First-principles data

Ca2Ni2Zn (Immm)
functional: r2SCAN
width of hyperbolic range: 0.00 eV
mean interband ε2 from 800 to 2500 nm: 26

LiCuNp2O2Te2 (P-4m2)
functional: r2SCAN
electron density of states mass: 2.7 m_e
effective density of conduction states at 300 K: 1.1e+20 per cm³
distance to the next conduction band of its spin: 0.02 eV
hole mass: 6.9 m_e
hole density of states mass: 11 m_e
effective density of valence states at 300 K: 9.6e+20 per cm³